compound & space group & system & theory & remark & slope of the formation energy with tensile biaxial strain in the (001) plane (charge +1, Fermi level at the valence band top) [meV/%] & slope of the formation energy with tensile strain under uniaxial stress along [100] (charge +1, Fermi level at the valence band top) [meV/%] \\
\hline
HfO2 & Pca21 & Y on Hf's site next to interstitial H, in its lowest form at each charge & DD-r²SCAN & the supercell may bias an open shell's anisotropy; not checked against measurements & -158 & -39 \\